Formula & Symmetry & Case & Functional & Volume [Å³ per atom] \\
\hline
C2H6Cl5SeTa & #36 & -1% biaxial strain in the (001) plane & rVV10 & 16.8 \\